Computed values

r2SCAN+rVV10 with the gap of HSE06, with independent particles gives wurtzite gallium(III) arsenide a n$_{max}$ at 1550 nm of 3.28. r²SCAN predicts that MgZnS2 (Pna21) (temperature: 300) has a largest principal value of the r2SCAN BTE lattice thermal conductivity tensor at 300 K of 13.39 W m-1 K-1, a mean κ$_{lat}$ at 300 K with no phonon–isotope scattering (r2SCAN phonon BTE) of 13.01 W m-1 K-1, a 4-phonon to total scattering rate ratio for heat-carrying modes (phonon BTE, r2SCAN, 300 K) of 8.2 %, a phonon mean free path at which the normalized cumulative κ$_L$ reaches 0.5 (BTE with r2SCAN, T = 300 K) of 188.8 nm, a lattice thermal conductivity κ$_a$ at 300 K from r2SCAN BTE calculations of 11.76 W m-1 K-1 and a lattice contribution to the thermal conductivity along b at 300 K (Boltzmann transport, r2SCAN meta-GGA) of 12.64 W m-1 K-1. Boltzmann equation in r2SCAN+U, with Cr's mass set to 103 predicts that tetragonal CrGaTeO$_6$ (P4$_2$nm, tetragonal) (temperature: 300, mass of: Cr, mass: 103.0) (remark: without scattering by spins) has a r2SCAN+U phonon thermal conductivity in the b direction at 300 K from the Boltzmann transport equation with one element's atomic mass changed of 27.94 W m-1 K-1 and a κ$_{ph}$ ∥ c (300 K, phonon BTE, r2SCAN+U, mass of one atomic species changed) of 36.65 W m-1 K-1. r²SCAN gives the (110) tetragonal NbTi$_2$Sb surface (P4/mmm, tetragonal) a work function of 4.12 eV. Ziman's formula (on r2SCAN's electron-phonon coupling, with PBEsol's spin-orbit correction) predicts that cubic AuNaSb (F$\bar{4}$3m, cubic) has a phonon-limited TCR at 300 K (r2SCAN, including any SOC correction) of 0.342 % per K. r²SCAN predicts that tetragonal Rh$_2$Mg$_6$Li (P4$_2$/mnm, tetragonal) has a cell volume per atom of 17.1 Å³/atom. r²SCAN gives orthorhombic TcP$_3$ (Pnma, orthorhombic) a shear modulus μ of 132 GPa and an E of 315 GPa. r²SCAN predicts that the (010) orthorhombic Sc$_5$As$_4$S surface (Immm, orthorhombic) has a work function of 3.74 eV. an index that was given by hand predicts that Mg3HgTe4 (P-43m) (gap: HSE06, wavelength: 532, pitch: 239, height: 266) (remark: with an index that was given by hand) has a flat-lens zone efficiency at λ = 532 nm of 78 %, a film n at 532 nm of 2.98 and a film extinction coefficient at 532 nm of 0.00. r²SCAN predicts that monoclinic Ba$_2$N$_2$Br (C2/c, monoclinic) has a shear modulus μ of 21 GPa and an E of 53 GPa. HSE06+D3 gives tetragonal In$_3$AgSb$_2$Te$_2$ (P$\bar{4}$m2, tetragonal) a calculated minimum direct band gap of 0.61 eV, a calculated fundamental gap including spin–orbit effects of 0.38 eV, a D$_{calc}$ of 6.00 g/cm3 and an E$_{compound}$ − E$_{competing}$ phases of 20 meV per atom. HSE predicts that trigonal Sr$_2$CN$_2$F$_2$ (P$\bar{3}$m1, trigonal) has a calculated VBM–CBM gap of 4.97 eV. r²SCAN gives cubic PtBaSi (P2$_1$3, cubic) a D$_{calc}$ of 8.05 g/cm3, an E$_{compound}$ − E$_{competing}$ phases of -172 meV per atom, an atomization energy per atom of 5.20 eV per atom and a density of states at the Fermi energy of 0.20 per eV per atom. r²SCAN gives Zr2Zn2Al (Cmmm) a net transport spin polarization along the majority-spin direction of 0.00 %, an ω$_p$,min over all directions of 2.74 eV, a largest plasma energy ħω_p along any direction of 3.77 eV, a ρλ of 20.9 10⁻¹⁶ Ω m², a resistivity times electron mean free path along the axis where the product is smallest of 14.9 10⁻¹⁶ Ω m² and a ρ$_{0λ}$ along the worst transport axis of 26.4 10⁻¹⁶ Ω m². r2SCAN, from the optical spectrum gives InNb3N4 (Pm-3m) a Drude plasma frequency of 6.47 eV. r2SCAN+U predicts that triclinic ZnV$_4$P$_6$O$_{24}$ (P$\bar{1}$, triclinic) has a shear modulus μ of 62 GPa and an E of 157 GPa. r2SCAN+rVV10 predicts that cubic InNi$_3$N (Pm$\bar{3}$m, cubic) has a K$_0$ of 210 GPa. r²SCAN predicts that tetragonal VPtO$_4$ (I4$_1$md, tetragonal) has an enthalpy of formation of -1.66 eV per atom. r²SCAN predicts that cubic CdPtEr$_4$ (F$\bar{4}$3m, cubic) has a D$_{calc}$ of 10.59 g/cm3, an E$_{compound}$ − E$_{competing}$ phases of -14 meV per atom and a density of states at the Fermi energy of 0.78 per eV per atom. When Si3N4 (P63/m) is measured, the refractive index is 2.05 (β, at 589 nm, in the basal plane). r2SCAN, of the electrons alone, at long wavelengths predicts that beta-silicon nitride has a Δn of 0.020 and a refractive index of 2.001. the Boltzmann equation for a metal (on r2SCAN's electron-phonon coupling, with PBEsol's spin-orbit correction) gives Th2CuC2 (I4/mmm) (spin-orbit: if heavy) a resistivity due to phonon scattering at 300 K, calculated with the r2SCAN functional and any correction for spin-orbit interaction of 32.74 μΩ-cm, a phonon-limited resistivity at 300 K along the most conductive direction (r2SCAN, with any spin-orbit correction) of 31.58 μΩ-cm, a resistivity anisotropy ρ$_{max}$/ρ$_{min}$ (r2SCAN, with any spin-orbit correction) of 1.06, an electronic mean free path ℓ at T = 300 K from r²SCAN, with any spin–orbit coupling correction included of 6.9 nm, a Drude transport lifetime τ$_{tr}$ at T = 300 K of 12.3 fs and an electrical resistivity of a square nanowire 8 nm wide at 300 K (r2SCAN, with any SOC correction) of 63.8 μΩ-cm. r2SCAN+rVV10 predicts that tetragonal AgErTe$_2$ (P$\bar{4}$2$_1$m, tetragonal) (remark: 4f levels left out) has a calculated VBM–CBM gap of 1.05 eV. G0W0 from HSE06 with spin-orbit coupling predicts that Pb6S5 (C2/m) has an E$_{inv}$ (G0W0, negative for inverted bands) of -0.13 eV and a G0W0 class margin of 0.07 eV. r2SCAN+rVV10 gives NbV3O10 (P-4m2) a cell volume per atom of 12.8 Å³/atom. Meep, on r2SCAN gives ScNb4C4 (C2/m) a wire grid polarizer contrast ratio at 365 nm of 34.0 dB and a pass-axis transmittance of the wire grid at 365 nm of 64 %. r²SCAN predicts that the (105) orthorhombic Sc$_3$O$_2$N surface (Immm, orthorhombic) has a work function of 2.47 eV. r2SCAN+rVV10 predicts that DySCl (P21/c) has a highest AO figure of merit for longitudinal acoustic waves of 27.09 10⁻¹⁵ s³/kg, a maximum Brillouin figure of merit n⁷p²/(ρv) of 692.4 10⁻⁹ m² s/kg, a pressure coefficient of the mean refractive index of 13.40 10⁻³ per GPa and a stress-optical constant C$_{max}$ of 31.7 per TPa. HSE06, on the structure from r2SCAN+rVV10, of the electrons alone, at long wavelengths gives tetragonal AlAgGeTe$_4$ (I$\bar{4}$, tetragonal) a refractive index from the HSE06 hybrid functional of 3.027 and an optical birefringence from the HSE06 hybrid functional of 0.047. G0W0 from r2SCAN, with spin-orbit coupling where it matters, averaged at 300 K, over all directions predicts that orthorhombic AlIn$_2$N$_3$ (Cmc2$_1$, orthorhombic) has an average hole effective mass (G0W0) of 1.551 m₀. r²SCAN gives rhombohedral Sn$_2$Co$_3$S$_2$ (R$\bar{3}$m, rhombohedral) a ρλ of 65.4 10⁻¹⁶ Ω m², a resistivity times electron mean free path along the axis where the product is smallest of 64.2 10⁻¹⁶ Ω m², a ρ$_{0λ}$ along the worst transport axis of 67.8 10⁻¹⁶ Ω m² and a net transport spin polarization along the majority-spin direction of 100 %. r²SCAN predicts that the (0001) hexagonal AlFe$_2$Er surface (P6$_3$/mmc, hexagonal) has a surface energy σ of 1.77 J/m2. r²SCAN gives the (0001) trigonal Nb$_6$Mg$_3$O$_{11}$ surface (P$\bar{3}$m1, trigonal) a work function of 3.20 eV.